According to PET-OMat-S (machine-learned potential), ZnSrBaO3 [Imm2] (under an applied pressure of 3 GPa) has a volume of 16.4 Å³/atom. At the DFT-PBEsol level, Ge9Si [I-4m2] ([100], [001] shear strain component = +0.75%) (remark: without LO-TO splitting) shows a highest zone-center phonon frequency of 388 cm-1. At the DFT-PBE level, NiMnO2 [C2/m] shows a largest spin moment on one atom of 4.161 μB. At the DFT-PBE level, SrLa2Sn3O9 [P-3m1] shows a calculated band gap of 0.00 eV. At the DFT-PBEsol level, GaInBAs3 [P3m1] shows a density of 5.450 g/cm³, a mean distance to the nearest neighbour of 2.299 Å, a lattice constant a of 3.892 Å, a lattice constant c of 9.758 Å and a mean distance from the As site to its first shell of neighbours of 2.370 Å. According to SevenNet-l3i5 (machine-learned potential), InScY2N4 [R3m] has an elastic constant C44 of 80.10 GPa. At the DFT-r2SCAN level, TiNbN2 [P3m1] shows a density of states within about 0.2 eV of the Fermi level of 0.653 states/eV per atom and a mean Fermi velocity of 3.030 10⁵ m/s. At the rev-vdW-DF2 level, GeSi6C7 [R3m] (under an applied pressure of 6 GPa) shows a change in volume of -4.954 %.